* Mg3PdAu5Zn3 (Imm2): optB88-vdW (remark: doubtful: it includes the strain energy of another functional's geometry) energy of mixing from MgPd2Zn and MgAu2Zn in the I4/mmm structure 0.321 meV/atom
* ZrPd6Zn (P4/mmm): r2SCAN-L density of states within about 0.4 eV of the Fermi level 0.606 states/eV per atom